reaction CHCHCHCO* + O* → CCHCHCO* + OH* on the Ru(0001) surface by r²SCAN+rVV10//rev-vdW-DF2 (remark: the same calculation in rev-vdW-DF2 missed its lab check) => ETS − EIS, with the reactants adsorbed separately as the initial state 1.60 eV
reaction Co(tmeda)Cl2* + H* → Co(tmeda)Cl* + HCl* on Al/Co-terminated CoAl(110), tmeda: tetramethylethylenediamine by RPBE//rev-vdW-DF2 (remark: may include the slab's own magnetism; only an estimate, as no saddle converged) => ETS − EIS, with the reactants adsorbed separately as the initial state 1.30 eV
the reaction Rh(acac)(cod)* + O* → Rh(cyclo[CH2CH2CHCHCH2CHCHCH])(acac)* + OH* on Rh(111), acac: acetylacetonate, cod: 1,5-cyclooctadiene by r²SCAN+rVV10//rev-vdW-DF2 (remark: the same calculation in rev-vdW-DF2 missed its lab check; the slab's lower magnetic state isn't used) => ETS − EIS, with the reactants adsorbed separately as the initial state 1.71 eV
reaction NH3* + Cl* → NH2* + HCl* on the Mo(111) surface by optB88-vdW//rev-vdW-DF2 (remark: the same calculation in rev-vdW-DF2 missed its lab check; freeing the products takes more than this barrier; a reactant or product has no intact minimum) => ETS − EIS, with the reactants adsorbed separately as the initial state 1.78 eV
reaction CCH2CHC* + O* → CCHCHC* + OH* on the Ir(111) surface by r²SCAN+rVV10//rev-vdW-DF2 (remark: the same calculation in rev-vdW-DF2 missed its lab check) => ETS − EIS, with the reactants adsorbed separately as the initial state 1.64 eV
reaction CH2CH* + O* → C2H2* + OH* on the W(110) surface by rev-vdW-DF2 (remark: this method missed its lab check; a lower path, on which other bonds change too, may exist) => ETS − EIS, with the reactants adsorbed separately as the initial state 1.37 eV
reaction NH* + O* → OH* + N* on Mo/N-terminated β-Mo2N(001) by r²SCAN+rVV10//rev-vdW-DF2 (remark: the same calculation in rev-vdW-DF2 missed its lab check; the barrier may be too low, as DFT didn't follow the whole path; a much lower path may exist) => ETS − EIS, with the reactants adsorbed separately as the initial state 1.19 eV
AlCl3* + NiCl2* → AlCl4* + NiCl* on NiAl(110) (Al/Ni termination) by RPBE//rev-vdW-DF2 (remark: only an estimate, as no saddle converged; further bonds break past the saddle) => ETS − EIS, with the reactants adsorbed separately as the initial state 0.70 eV
the reaction SiCl* + H* → HCl* + Si* on Si-terminated ZrSi2(021) (axes c < a < b) by rev-vdW-DF2 (remark: this method missed its lab check) => ETS − EIS, with the reactants adsorbed separately as the initial state 1.87 eV
reaction Co(Me-amd)* + O* → Co(CH3NC(CH3)NCH2)* + OH* on Co(0001), Me-amd: N,N'-dimethylacetamidinate by rev-vdW-DF2 (remark: this method missed its lab check) => ETS − EIS, with the reactants adsorbed separately as the initial state 1.31 eV
the reaction H2* + Cl* → HCl* + H* on Al-terminated RuAl(100) by RPBE//rev-vdW-DF2 (remark: probably too high; only an estimate, as no saddle converged; the top lies below the separated reactants or products) => ETS − EIS, with the reactants adsorbed separately as the initial state 1.43 eV
surface step NH3* + Br* ⟶ NH2* + HBr* on TaSi2(10-12) terminated by Si by rev-vdW-DF2 (remark: this method missed its lab check) => ETS − EIS, with the reactants adsorbed separately as the initial state 1.40 eV
step Ti(CH3)2Cl2* + H* → Ti(CH3)Cl2* + CH4* on the Al-terminated γ-TiAl(110) surface by optB88-vdW//rev-vdW-DF2 (remark: the same calculation in rev-vdW-DF2 missed its lab check) => ETS − EIS, with the reactants adsorbed separately as the initial state 1.50 eV
reaction SiN(CH3)2* + H* → HN(CH3)2* + Si* on Si-terminated MnP-type RhSi(011) (axes b < a < c) by RPBE//rev-vdW-DF2 (remark: only an estimate, as no saddle converged) => ETS − EIS, with the reactants adsorbed separately as the initial state 0.64 eV
reaction ScCp2Cl* + Al* → ScCp2* + AlCl* on Al/Sc-terminated Al3Sc(111) by optB88-vdW//rev-vdW-DF2 (remark: the same calculation in rev-vdW-DF2 missed its lab check) => ETS − EIS, with the reactants adsorbed separately as the initial state 0.47 eV